formula  symmetry  system  method  remark  surface energy per unit area [J/m2]
ordered CuGaTe0.5Se1.5  C2  (20-1)-oriented surface  r2SCAN meta-GGA  -  0.4
AuSbS  Pnma  (010)-oriented surface  r2SCAN meta-GGA  -  0.1
zinc indium telluride  I-4  (102)-oriented surface  r2SCAN+rVV10  -  0.5
Ni16GeP5  P-1  (101)-oriented surface, spin-paired calculation  r2SCAN meta-GGA  -  1.9
LiNdSn2O6  Pmc21  (210)-oriented surface  r2SCAN meta-GGA  perhaps lowered by a distortion  1.5
monoclinic calcium gallate  -  (10-2)-oriented surface  r2SCAN meta-GGA  -  1.2
ScWSi  P-62m  (21-31)-oriented surface  r2SCAN meta-GGA  -  2.2
Ta4Os  I4/m  (121) surface  r2SCAN meta-GGA  -  2.9
half-Heusler ScNiSb  -  (100)-oriented surface, spin-paired calculation  r2SCAN meta-GGA  may be polar  1.6
Zr2Ti3Si4  P21/c  (11-1) surface  r2SCAN meta-GGA  -  2.4
Tb5Ge3C  P63/mcm  (0001)-oriented surface  r2SCAN meta-GGA  -  0.9
LiPd3Si2  P21/m  (100)-oriented surface  r2SCAN meta-GGA  -  0.9